Simulation summary

formula & space group & method & result \\
\hline
C12H14O7 & No. 4 & r2SCAN+rVV10 & average electron effective mass 30.00 m_e \\
Ru5V7 & No. 65 & DFT (r2SCAN) & saturation magnetisation μ_0M_s 0.15 T; DOS spin polarization at EF 64 % \\
BaCoO4Si & No. 173 & r2SCAN+U & Pugh's ductility index (B/G) 2.28; longitudinal elastic wave velocity (vl) 5.15 km/s; transverse sound velocity 2.71 km/s; average sound velocity 3.03 km/s; Debye temperature TD 366 K; minimum lattice thermal conductivity 0.97 W/(m K) \\
B12H12Lu & No. 15 & DFT (r2SCAN) & valence band DOS mass 8.2 m_e; VB effective density of states at room temperature 5.9e+20 cm⁻³ \\
Ag6Ga2Mg & No. 12 & DFT (r2SCAN) & interband part of Im ε(ω) at a photon energy of 3 eV 7.9; interband part of Im ε(ω) at a photon energy of 5 eV 3.3 \\
CeRb3Se6U2 & No. 12 & r2SCAN+rVV10 & electron mass parallel to the a-axis 0.42 m_e; effective mass of electrons along the crystallographic b axis 0.43 m_e; effective electron mass along c* 0.75 m_e \\
BaGa3Sr & No. 63 & DFT (r2SCAN) & real relative permittivity (n² − k²) at 633 nm -1.4; imaginary part of the dielectric constant at a wavelength of 633 nm 15 \\
AlIn6Mg5 & No. 71 & DFT (r2SCAN) & L* (CIELAB colour) 94; a* 0.00; b* -1; C* (CIELAB color) 1 \\
C8H2Mn2O6 & No. 148 & r2SCAN+SOC & anisotropy constant K -0.032 MJ/m³; magnetic anisotropy energy (MAE) -0.046 meV per magnetic atom \\
Al2AuHf2 & No. 12 & DFT (r2SCAN) & bare conduction-electron plasma energy Ep 3.30 eV; lowest principal unscreened plasma frequency 2.90 eV; lowest plasmon frequency 16.22 eV; negative of the ratio of the real to the imaginary part of the permittivity at 633 nm 0.03; solar absorptivity of the opaque material 44 %; light transmittance τv of a 10 nm layer 29 % \\
F5FePb & No. 15 & r2SCAN+U & maximum integrated spin magnetization within an atomic sphere 4.04 μB; average spin splitting within 1 eV below the valence band maximum 0.091 eV; mean spin-splitting energy over the first 1 eV of the unoccupied bands 0.005 eV; total energy of the lowest non-AM ordering minus that of the lowest AM ordering 0.4 meV per magnetic atom \\
RbRuS2 & No. 15 & r2SCAN+rVV10 shifted to the HSE06 gap & n (λ = 589 nm, E nearly ⊥ bc) 2.09; refractive index along the b axis at 589 nm 2.36; RI at 589 nm (9° from the c axis) 3.43 \\
Ca4Cu2Zn3 & No. 12 & DFT (r2SCAN) & mean Bader charge on calcium atoms 1.23 e; mean Bader charge on copper atoms -1.04 e; mean Bader charge on zinc atoms -0.95 e \\
Al4RuY & No. 51 & DFT (r2SCAN) & atomic volume 18 Å³/atom \\
MgPd2Sb & No. 194 & DFT (r2SCAN) & interband part of Im ε(ω) at a photon energy of 3 eV 11; interband part of Im ε(ω) at a photon energy of 5 eV 8.2 \\
BiMnO6W & No. 9 & r2SCAN+U & E_hull 47 meV per atom; calculated density 7.68 g cm⁻³ \\